Crystal	Space group	Case	Functional	Remark	Result
As₃In₅Sb₂	I-4m2, No. 119	-	r²SCAN	-	min. optical phonon freq. at Γ (imag. as negative) 35.83 cm^-1; lattice thermal conductivity at 300 K, averaged over x, y and z 10.86 W/(m K); in-plane (⊥ c) lattice thermal conductivity at 300 K 12.31 W/(m K); average lattice thermal conductivity of the isotopically pure crystal at 300 K 10.89 W/(m K)
PPt₅Ti	P4/mmm, No. 123	-	HSE	-	min. optical phonon freq. at Γ (imag. as negative) 71.18 cm^-1
Au₂Ge₂LaZn	P-3m1, No. 164	-	GGA-PBEsol	-	min. optical phonon freq. at Γ (imag. as negative) 48.19 cm^-1
FeNi₁₀Pt	C2/m, No. 12	-	r²SCAN	-	min. optical phonon freq. at Γ (imag. as negative) 113.7 cm^-1
ZnAu3	Pm-3m	-	GGA-PBEsol	-	min. optical phonon freq. at Γ (imag. as negative) 69.42 cm^-1
La2Ir2Cu	Immm	-	PET-OMat-S (machine-learned potential)	-	min. optical phonon freq. at Γ (imag. as negative) 66.99 cm^-1
LiRhF4	Cmmm	+2.4% uniaxial strain along [010]	HSE	-	min. optical phonon freq. at Γ (imag. as negative) 69.72 cm^-1
monoclinic Cu₂GeS₃	Cc, No. 9	ε_biax = +1% in the (010) plane	r²SCAN	-	min. optical phonon freq. at Γ (imag. as negative) 68.10 cm^-1
NaFeS3	R-3	-	PET-MAD-S 1.6 (machine-learned potential)	doubtful: it relaxed to a cell whose proportions differ from the given one's by over 8%	min. optical phonon freq. at Γ (imag. as negative) 52.11 cm^-1
LaSiZr	P4/nmm, No. 129	-	GGA-PBEsol	-	min. optical phonon freq. at Γ (imag. as negative) 71.85 cm^-1
Bi₄GaIn₅P₂	C2, No. 5	-	GGA-PBEsol	-	min. optical phonon freq. at Γ (imag. as negative) 22.68 cm^-1
wurtzite CdSe	-	ε_biax = +2% in the (10-10) plane	DFT-LDA	-	min. optical phonon freq. at Γ (imag. as negative) 34.91 cm^-1
Se₃SiTl₂	P-1, No. 2	ε_biax = -2.4% in the (001) plane	HSE	-	min. optical phonon freq. at Γ (imag. as negative) 23.67 cm^-1
Mg₄N₆NbP	Cm, No. 8	same cell size and shape as Mg₄AsPN₆	r²SCAN	-	min. optical phonon freq. at Γ (imag. as negative) 193.8 cm^-1; mean high-frequency relative permittivity 4.716; static refractive index n(0) averaged over directions 2.172
MgZnZr	P4/nmm, No. 129	-	r²SCAN	-	min. optical phonon freq. at Γ (imag. as negative) 76.98 cm^-1
I₆TiV	P-31m, No. 162	same cell size and shape as ZrVI₆	r2SCAN+D3(BJ)	-	min. optical phonon freq. at Γ (imag. as negative) -66.23 cm^-1
MoNi₂	P6/mmm, No. 191	-	EAM (force field)	-	min. optical phonon freq. at Γ (imag. as negative) -28.15 cm^-1
Ba₂GaPt₃	Pmm2, No. 25	-	HSE	-	min. optical phonon freq. at Γ (imag. as negative) 46.88 cm^-1
Nb₂Pd	I4/mcm, No. 140	ε_biax = -0.8% in the (001) plane	MACE-MPA-0 (machine-learned potential)	-	min. optical phonon freq. at Γ (imag. as negative) 80.26 cm^-1
Cd2Sn2AsSb3	C2	+3% uniaxial strain along [100]	r²SCAN	-	min. optical phonon freq. at Γ (imag. as negative) 38.14 cm^-1
AgAsCs₂	Cmcm, No. 63	ε_biax = +3% in the (001) plane	GGA-PBEsol	-	min. optical phonon freq. at Γ (imag. as negative) 35.45 cm^-1
Br₂GeI₂In₂	C2/m, No. 12	-	GGA-PBEsol	-	min. optical phonon freq. at Γ (imag. as negative) -27.10 cm^-1; mean high-frequency relative permittivity 9.089; static refractive index n(0) averaged over directions 3.015
Hg2PbGeP4	I-4	-	DFT-LDA	-	min. optical phonon freq. at Γ (imag. as negative) 38.34 cm^-1
La2Pt2O3N	Fmmm	-	MACE-MPA-0 (machine-learned potential)	doubtful: it relaxed to a cell whose proportions differ from the given one's by over 8%	min. optical phonon freq. at Γ (imag. as negative) -273.2 cm^-1